Compound & Case & Functional & Lowest ω$_{opt}$(Γ) (< 0 if imaginary) [cm⁻¹] \\
\hline
Z phase (TaCrN) & (001) plane strained biaxially by +1.5%, remaining dimensions unchanged & HSE & 109.2 \\
tetragonal SrCuO$_{2}$ & - & BLYP & 122.7 \\